We ran hybrid DFT (HSE06) on copper replacing boron in BN [F-43m, No. 216] (charge +1, spin 3/2, about Td symmetry, nucleus: B with 4 N at 1.54 to 1.57 Å, 2.61 Å from the atom with the most spin, mean of 12 alike) (remark: in a test radical the isotropic part was over 25% off the all-electron value) and found that its ¹¹B isotropic HFCC is -4.00 MHz and its ¹¹B anisotropic hyperfine constant b (A∥ = a + 2b) is 0.93 MHz.